Calculated properties

loss of one Cl atom from adsorbed RuCl2(CO) to the Ru(0001) surface, leaving RuCl(CO)* and Cl*; harmonic transition-state theory on RPBE//rev-vdW-DF2 (remark: the saddle is mainly another motion than the bond's breaking); log10 of the forward rate constant in s⁻¹ (200 °C): 11.9; log10 of the forward rate constant in s⁻¹ (300 °C): 12.0; log10 of the forward rate constant in s⁻¹ (400 °C): 12.1; log10 of the backward rate constant in s⁻¹ (300 °C, per site at unit coverages): 4.3
the reaction AlCpCl2* → AlCpCl* + Cl* on Al-terminated γ-TiAl(110); harmonic transition-state theory on RPBE//rev-vdW-DF2; log10 of the forward rate constant in s⁻¹ (200 °C): 11.6; log10 of the forward rate constant in s⁻¹ (300 °C): 11.8; log10 of the forward rate constant in s⁻¹ (400 °C): 12.0; log10 of the backward rate constant in s⁻¹ (300 °C, per site at unit coverages): 11.8; log10 of the reaction probability per collision from the gas (300 °C): 0.0